## product complex of the gas-phase ligand exchange TiCpCl3 + Zn(C2H5)2 → Ti(C2H5)CpCl2 + Zn(C2H5)Cl, singlet
ωB97X-D3(BJ) results
distance between the Ti and Cl atoms whose bond is broken in the reaction: 3.80 angstrom
Mayer bond order of the Ti–Cl bond broken in the reaction: 0.06
distance between the Zn and C atoms whose bond is broken in the reaction: 4.83 angstrom
Mayer bond order of the Zn–C bond broken in the reaction: 0.00
d(Ti–C) for the bond formed by the reaction: 2.05 angstrom
MBO(Ti–C) for the bond formed during the reaction: 1.19